Simulation summary

crystal; case; method; remark; mean O–Rh pair ICOHP at the fcc adsorption site (added O coordinated by 3 Rh) [eV]; mean oxygen–rhodium bond order from ICOBI for added oxygen bound to 3 rhodium atoms in a face-centered cubic hollow site
O-covered Rh(111) at a coverage of 8.0 O atoms/nm², starting from the clean surface; periodic surface cell, 0.75 nm² in area; r2SCAN+rVV10; "from a provisional projection; r2SCAN+rVV10's magnetism here may be an artefact"; -3.34; 0.46